First-principles data

r2SCAN predicts that Be on Si's site next to interstitial O in 4H-SiC (P63mc) (4H polytype, charge -1, Cs symmetry, local vibrational mode: the 3rd highest of 4, in a phonon gap) has a kinetic energy fraction of the mode localized on a C neighbor at 1.82 Å from the defect Be of 0.25, a kinetic energy fraction of the mode localized on a C neighbor at 1.81 Å from the defect Be of 0.22, a proportion of the vibrational mode's kinetic energy localised on the beryllium of the defect of 0.08, a kinetic energy fraction of the mode localized on a Si neighbor at 1.67 Å from the defect O of 0.04, a proportion of the vibrational mode's kinetic energy localised on the oxygen of the defect of 0.04 and a kinetic energy fraction of the mode localized on a C neighbor at 1.93 Å from the defect Be of 0.03.
r2SCAN predicts that Si on Ga's site next to a vacancy of Ga in wurtzite GaN (P63mc) (charge -1, C1 symmetry, local vibrational mode: the 2nd highest of 6 found about its light atoms, mostly of atoms other than the defect's Si) (remark: the defect has a further local mode, which wasn't calculated; may lie within the host's longitudinal optical band) has a fractional contribution to the kinetic energy of the mode from one nitrogen atom located 1.79 Å from the defect silicon of 0.32, a fractional contribution to the mode's kinetic energy from the larger contributor of 2 nitrogen atoms 1.80 Å from the defect's silicon of 0.20, a KE(N)/KE(mode) for N at 1.80 Å from defect Si (lower ratio of 2 such atoms) of 0.12, a proportion of the vibrational mode's kinetic energy localised on the silicon of the defect of 0.07, a kinetic energy distribution (KED) fraction for one nitrogen atom in the vicinity of the defect of 0.06 and a fractional contribution to the kinetic energy of the mode from one nitrogen atom located 1.69 Å from the defect silicon of 0.03.